Computed values

crystal & symmetry & theory & remark & E_form [eV atom⁻¹] \\
\hline
Ca4AsS2Cl & I4/mmm, no. 139 & WC & - & -2.0 \\
Bi2InSe4Cl & C2/m, no. 12 & DFT (r2SCAN) & doubtful: it relaxed to a cell whose proportions differ from the given one's by over 8% & -0.6 \\
Ca4AgAs & P2/m, no. 10 & HSE06+D3(BJ) & - & -0.5 \\
MgHf2Zn & P4mm & WC & - & -0.1 \\